Simulation summary

short-circuited Pt(111)/Hf0.5Zr0.5O2(111)/Pt(111) capacitor with the film in the ferroelectric Pca2_1 phase, 6 cation planes thick, ordered alloy, fcc Pt strained to fit the film, abrupt single-domain model, polarization counted from cubic fluorite, with 1/2 O added for each outermost cation at its top interface, polarized toward the top interface | RPBE on r2SCAN+rVV10 geometries (remark: not checked against measurements; an electrode reconstructed; the film became distorted at an interface; an electrode reconstructed in the reference capacitor) | Δ(E_CBM − EF) at the top interface relative to the stoichiometric termination 1.08 eV
a shorted capacitor of polar (Pca21) Hf0.5Zr0.5O2 (001) between Ti-ended TiN(111) electrodes, 8 cation planes thick, ordered alloy, rock-salt TiN strained to fit the film, single domain, polarization counted from cubic fluorite, with Ga in place of all the outermost cations and 1/2 O removed for each outermost cation at its top interface, polarized away from the top interface | PBEsol on r2SCAN+rVV10 geometries (remark: not checked against measurements; an interface reacted; the film became distorted at an interface; the reference film became distorted at an interface) | Δ(E_CBM − EF) at the top interface relative to the stoichiometric termination 1.15 eV
short-circuited Mo(110)/HfO2(001)/Mo(110) capacitor with a polar Pca2_1 film, 8 cation planes thick, bcc Mo strained to fit the film, abrupt single-domain model, polarization counted from cubic fluorite, with 1/2 H added for each outermost cation at its top interface, polarized toward the top interface | PBEsol on r2SCAN+rVV10 geometries (remark: not checked against measurements) | Δ(E_CBM − EF) at the top interface relative to the stoichiometric termination -0.11 eV
short-circuited W(110)/Hf0.5Zr0.5O2(001)/W(110) capacitor with a polar Pca2_1 film, 8 cation planes thick, ordered alloy, bcc W strained to fit the film, abrupt single-domain model, polarization counted from cubic fluorite, with Sc in place of all the outermost cations and 1/2 O removed for each outermost cation at its top interface, polarized away from the top interface | LDA on r2SCAN+rVV10 geometries (remark: not checked against measurements) | Δ(E_CBM − EF) at the top interface relative to the stoichiometric termination 0.77 eV